Q: What does HSE06 ΔSCF on r2SCAN+rVV10 geometries give for a Si atom (in C3H7O2Si; bonded to O and 2 C, and to O of the surface) of the adsorbed product of the step O-SiMe2(NMe2)* + HCOOH → O-SiMe2(O2CH)* + HNMe2 (earlier: SiMe2(NMe2)2 binds at O-H and loses NMe2 as HNMe2) on SiO2(101) (α-cristobalite, single SiOH: 4.9 nm⁻²) (coverage 0.61 × 10¹⁴ cm⁻²) (remark: its lab check passed, but had no case like this; the product may have lower forms)?
A: The core-level Si 2p3/2 binding energy (from the vacuum level of the adsorbate-free surface, calibrated to one measured line) is 107.94 eV and the core-level Si 2p3/2 binding-energy shift (relative to the substrate's own line) is -0.76 eV.

Task: estimate the r2SCAN ΔSCF on r2SCAN+rVV10 geometries result for a surface Si atom (bonded to C and 3 Si; 1.9 Å below the surface's top heavy atom; one of 9 alike) of CH3–Si(111) with 100% coverage of the atop sites.
Answer: core-level Si 2p3/2 binding energy (from the vacuum level, calibrated to one measured line) 103.33 eV, core-level Si 2p3/2 binding-energy shift (relative to the substrate's own line) 0.28 eV, initial-state part of the Si 2p3/2 shift (relative to the substrate's own line) 0.05 eV and final-state (screening) part of the Si 2p3/2 shift (relative to the substrate's own line) 0.23 eV

Q: What does r2SCAN ΔSCF on r2SCAN+rVV10 geometries give for a surface Si atom (bonded to 4 Ni and Si, and to F of the adsorbate; 0.1 Å above the adsorbate-free surface's top heavy atom; one of 2 alike) beside reacted XeF2 (split into Xe (on Ni) and 2 × F (on Si)) on bare NiSi(010), in the setting Pnma, whose b is the shortest axis (coverage 0.89 per nm²) (remark: its lab check passed, but had no case like this; the thin slab distorts; the surface is metastable, as it has a lower form; other products may be lower)?
A: The core-level Si 2p3/2 binding energy (from the Fermi level, calibrated to one measured line) is 100.07 eV, the core-level Si 2p3/2 binding-energy shift (relative to the substrate's own line) is 0.50 eV, the initial-state part of the Si 2p3/2 shift (relative to the substrate's own line) is 0.22 eV and the final-state (screening) part of the Si 2p3/2 shift (relative to the substrate's own line) is 0.28 eV.

Task: estimate the r2SCAN ΔSCF on r2SCAN+rVV10 geometries result for a surface Si atom (bonded to 3 Co, and to N and Si of the adsorbate; 0.2 Å above the adsorbate-free surface's top heavy atom) beside reacted SiH3(NiPr2) (split into C6H16NSi (on Co and Si) and H (on Co and Si)) on bare CoSi2(111) slab whose topmost trilayer is Si–Co–Si (coverage 0.91 × 10¹⁴ cm⁻²) (remark: its lab check passed, but had no case like this; other products may be lower).
Answer: core-level Si 2p3/2 binding energy (from the Fermi level, calibrated to one measured line) 99.37 eV, core-level Si 2p3/2 binding-energy shift (relative to the substrate's own line) -0.02 eV, initial-state part of the Si 2p3/2 shift (relative to the substrate's own line) 0.16 eV and final-state (screening) part of the Si 2p3/2 shift (relative to the substrate's own line) -0.18 eV